First-principles data

| Formula | System | Theory | Volume [Å³ per atom] |
|---|---|---|---|
| antiperovskite Mg3NAs | P = 10 GPa | SevenNet-l3i5 (machine-learned potential) | 13.9 |